DFT results

## Zr2Ti3Ge4 (010) surface in P2_1/c, 10.3 Å thick layer
HSE06 results
electron work function: 3.26 eV

## CuI, neutral I-on-Cu antisite in a sheet, 36-atom cell
LDA results
remark: doubtful: a label or description may not fit the structure that was computed
electron work function: 5.14 eV

## Hf2AlSi2 (100) surface in Immm, 3.8 Å thick layer
LDA results
remark: doubtful: the cells may differ in a second way, such as a distortion that only some of them made, so their differences needn't come from the stated change
electron work function: 4.59 eV

## Hf3ZrS2Se6, neutral vacant selenium site (site 6 of 6) in a sheet, simulation box of 36 atoms
SCAN+rVV10 results
electron work function: 4.83 eV